DFT results

When Ho2CuSb4 (P42/nmc) is calculated with r2SCAN+rVV10, the transport spin polarization (negative if minority spins dominate) is 0.0 %, the root mean square Fermi velocity is 8.74 10⁵ m/s, the minimum plasma energy ħω_p over all directions is 1.60 eV, the ρλ is 18.8 10⁻¹⁶ Ω m², the ρ_0λ along the optimal transport axis is 13.1 10⁻¹⁶ Ω m² and the ρλ along the worst axis is 129.8 10⁻¹⁶ Ω m².

We ran r2SCAN meta-GGA on CdHgMg (P4mm) and found that its transport spin polarization (negative if minority spins dominate) is 0.0 %.

When Cu2BaSb2 (P4/nmm) is calculated with r2SCAN meta-GGA, the transport spin polarization (negative if minority spins dominate) is 0.0 %, the minimum plasma energy ħω_p over all directions is 2.29 eV, the largest principal value of the plasma frequency tensor is 5.28 eV, the ρλ is 19.9 10⁻¹⁶ Ω m², the ρ_0λ along the optimal transport axis is 14.9 10⁻¹⁶ Ω m² and the ρλ along the worst axis is 61.2 10⁻¹⁶ Ω m².

We ran r2SCAN meta-GGA on Ir2KP2 (I4/mmm) and found that its transport spin polarization (negative if minority spins dominate) is 0.0 %.

When GaPtTi (P63/mmc) is calculated with r2SCAN+rVV10, the transport spin polarization (negative if minority spins dominate) is 0.0 %, the root mean square Fermi velocity is 4.05 10⁵ m/s, the minimum plasma energy ħω_p over all directions is 3.44 eV, the ρλ is 17.5 10⁻¹⁶ Ω m², the ρ_0λ along the optimal transport axis is 16.6 10⁻¹⁶ Ω m² and the ρλ along the worst axis is 18.1 10⁻¹⁶ Ω m².

We ran r2SCAN+rVV10 on Ni4HfAs2 (P42/mnm) and found that its transport spin polarization (negative if minority spins dominate) is 0.0 %, its root mean square Fermi velocity is 2.57 10⁵ m/s, its minimum plasma energy ħω_p over all directions is 3.11 eV, its ρλ is 12.2 10⁻¹⁶ Ω m², its ρ_0λ along the optimal transport axis is 9.3 10⁻¹⁶ Ω m² and its ρλ along the worst axis is 14.5 10⁻¹⁶ Ω m².

We ran r2SCAN+rVV10 on Y3ThIrBr5 (Cm) and found that its transport spin polarization (negative if minority spins dominate) is 0.0 %, its root mean square Fermi velocity is 1.92 10⁵ m/s, its minimum plasma energy ħω_p over all directions is 0.35 eV, its ρλ is 60.8 10⁻¹⁶ Ω m², its ρ_0λ along the optimal transport axis is 23.1 10⁻¹⁶ Ω m² and its ρλ along the worst axis is 547.8 10⁻¹⁶ Ω m².

We ran r2SCAN meta-GGA on Sn6Nb6Y (P6/mmm) and found that its transport spin polarization (negative if minority spins dominate) is 0.0 %, its minimum plasma energy ħω_p over all directions is 1.89 eV, its largest principal value of the plasma frequency tensor is 2.30 eV, its ρλ is 51.6 10⁻¹⁶ Ω m², its ρ_0λ along the optimal transport axis is 46.5 10⁻¹⁶ Ω m² and its ρλ along the worst axis is 65.8 10⁻¹⁶ Ω m².

When NiTaB2 (Pnma) is calculated with r2SCAN meta-GGA, the transport spin polarization (negative if minority spins dominate) is 0.0 %, the minimum plasma energy ħω_p over all directions is 1.91 eV, the largest principal value of the plasma frequency tensor is 3.90 eV, the ρλ is 22.8 10⁻¹⁶ Ω m², the ρ_0λ along the optimal transport axis is 14.9 10⁻¹⁶ Ω m² and the ρλ along the worst axis is 53.3 10⁻¹⁶ Ω m².

When NiBaNa2Si3 (Cmcm) is calculated with r2SCAN+rVV10, the transport spin polarization (negative if minority spins dominate) is 0.0 %, the root mean square Fermi velocity is 5.47 10⁵ m/s, the minimum plasma energy ħω_p over all directions is 1.08 eV, the ρλ is 30.4 10⁻¹⁶ Ω m², the ρ_0λ along the optimal transport axis is 14.5 10⁻¹⁶ Ω m² and the ρλ along the worst axis is 190.4 10⁻¹⁶ Ω m².

We ran r2SCAN meta-GGA on FeZrSi (Pnma) and found that its transport spin polarization (negative if minority spins dominate) is -39 %, its minimum plasma energy ħω_p over all directions is 1.46 eV, its largest principal value of the plasma frequency tensor is 1.70 eV, its ρλ is 54.6 10⁻¹⁶ Ω m², its ρ_0λ along the optimal transport axis is 48.0 10⁻¹⁶ Ω m² and its ρλ along the worst axis is 61.0 10⁻¹⁶ Ω m².

We ran r2SCAN+rVV10 on Ni2Lu7Te2 (Imm2) and found that its transport spin polarization (negative if minority spins dominate) is 0.0 %, its root mean square Fermi velocity is 2.41 10⁵ m/s, its minimum plasma energy ħω_p over all directions is 0.86 eV, its ρλ is 28.4 10⁻¹⁶ Ω m², its ρ_0λ along the optimal transport axis is 11.9 10⁻¹⁶ Ω m² and its ρλ along the worst axis is 143.7 10⁻¹⁶ Ω m².

We ran r2SCAN meta-GGA on NbBiS2 (P63/mmc) and found that its transport spin polarization (negative if minority spins dominate) is 0.0 %.

When IrBaN (P4/mmm) is calculated with PBE+D3, the transport spin polarization (negative if minority spins dominate) is 0.0 % and the range of the plasma energy ħω_p over all directions (highest minus lowest) is 6.92 eV.

When BiPt2Sc5 (I4/mcm) is calculated with r2SCAN meta-GGA, the transport spin polarization (negative if minority spins dominate) is 0.0 %, the minimum plasma energy ħω_p over all directions is 1.67 eV, the largest principal value of the plasma frequency tensor is 2.05 eV, the ρλ is 28.6 10⁻¹⁶ Ω m², the ρ_0λ along the optimal transport axis is 24.5 10⁻¹⁶ Ω m² and the ρλ along the worst axis is 31.2 10⁻¹⁶ Ω m².

When RhLi3 (P6/mmm) is calculated with r2SCAN+D4, the transport spin polarization (negative if minority spins dominate) is 36 %, the root mean square Fermi velocity is 7.03 10⁵ m/s, the minimum plasma energy ħω_p over all directions is 3.91 eV, the plasma frequency along the direction where it is highest is 6.97 eV, the ρλ is 14.3 10⁻¹⁶ Ω m² and the ρ_0λ along the optimal transport axis is 8.6 10⁻¹⁶ Ω m².